Computed values

Compound, Space group, System, Functional, Remark, Result
"coherent, periodic (001) multilayer of perovskite-phase SrTiO3 and CaTiO3", -, "3 and 1 cation planes in turn, stress-free, space group Pmc21, pseudocubic axes a ≤ b, single domain at 0 K and fixed strain", LDA, "the same calculation in r2SCAN+rVV10 missed its lab check; functionals disagree over twofold along one direction; the cell is polar, so this may be a frozen ferroelectric's response; omits the quantum motion that keeps real SrTiO3 non-polar", minimum principal static relative permittivity 138; middle principal value of the diagonalised static permittivity tensor 141; static dielectric constant κ along the highest-permittivity principal axis 248
AlNTi2, P6_3/mmc, Cr(Ti), r²SCAN, not checked against measurements, solution energy of Cr relative to bulk Cr and bulk Ti 1.82 eV
rutile tin dioxide, -, "Ca(i), ground-state configuration along the migration path", HSE, not checked against measurements, "lowest of the three principal elastic dipole components, charge +2, Fermi level pinned to the VBM (positive = lattice dilation) 10.6 eV; P_2 (principal elastic dipole components ordered P_1 ≤ P_2 ≤ P_3, positive = expansive), q = +2, E_F = E_VBM 20.0 eV; largest principal elastic dipole component, q = +2, Fermi level referenced to and set at the VBM (positive sign for lattice dilation) 27.5 eV"
α-alumina, R-3c, "Mo(i), charge +2, spin 1, about S6 symmetry, nucleus: O with 4 Al at 1.89 to 2.13 Å and 1 Mo at 2.07 Å, 2.07 Å from the atom with the most spin, mean of 6 alike", PBEsol on HSE06 geometries, -, ¹⁷O hyperfine coupling (A_xx + A_yy + A_zz)/3 0.89 MHz; anisotropic ¹⁷O hyperfine coupling constant b (A∥ = a + 2b) -2.52 MHz; ¹⁷O quadrupolar coupling constant C_Q 1.36 MHz; Voronoi spin population of the atom 0.075 electrons
supported cluster of 6 tungsten atoms on bare β-Si3N4(0001), -, "minimum-energy configuration found, non-reacted with the surface", r²SCAN+rVV10, "this method missed its lab check; the intact adatom is only metastable; rests on an intact structure that is metastable against reacting with the surface; the surface is metastable, as it has a lower form", per-atom dissociation energy of the supported cluster into isolated adatoms -0.19 eV
Al(N(CH3)2)2Cl on Al-terminated NiAl(100), -, -, rev-vdW-DF2, -, d_min(Al_ads-Al_surf) 2.52 Å; shortest adsorbate-to-substrate N–Al bond distance 2.02 Å; Al–N bond length in the adsorbate 2.01 Å; length of the longest C-N bond within the adsorbed species 1.49 Å; Al–Cl bond length in the adsorbate 2.17 Å
rock-salt lead selenide, -, C(Pb), r²SCAN+rVV10 with HSE06 band edges, a lower state may be missing; this method missed its lab check on levels, ZPL (h⁺ capture at q = +1) 0.53 eV; E_rel (h⁺ capture at q = +1) 0.29 eV; average phonon energy for hole capture in charge state +1 29 meV; lower-bound Huang-Rhys factor for capture of a hole by the defect with charge +1 9.8; classical NMP hole-capture barrier (initial charge state +1) 0.05 eV
zinc-blende ZnSe, F-43m, Nb(Zn), DD-RSH-CAM, -, "nearest-neighbour distance d_NN of Nb (neighbour: Se), charge 0 2.55 Å; off-center displacement of Nb (charge state 0) 0.21 Å"